We ran HSE06 on a vacancy of Al in θ-Al2O3 (C2/m) (charge +1, spin 1, on the Al site with 4 O at a mean 1.77 Å, about C1 symmetry, nucleus: Al with 5 O at 1.79 to 1.95 Å, part of the defect, 3.49 Å from the atom with the most spin) (remark: the state is in doubt; the isotropic part lacks core polarization) and found that its smallest-magnitude principal component of A(²⁷Al) is -0.23 MHz, its ²⁷Al principal hyperfine constant Aii (middle in magnitude) is -1.79 MHz and its aluminum-27 A-tensor principal value with the largest magnitude is -1.91 MHz.
We ran HSE06 on the H-O pair (Hᵢ–O_N) in 2H-AlN (charge +1, spin 1/2, about Cs symmetry, nucleus: Al with 3 N at 1.87 to 1.89 Å, 1 H at 1.96 Å and 1 O at 1.98 Å, 1.96 Å from the atom with the most spin, mean of 2 alike) (remark: this charge is never the stable one; the isotropic part lacks core polarization) and found that its smallest-magnitude principal component of A(²⁷Al) is -23.0 MHz, its ²⁷Al principal hyperfine constant Aii (middle in magnitude) is -28.8 MHz and its aluminum-27 A-tensor principal value with the largest magnitude is -29.7 MHz.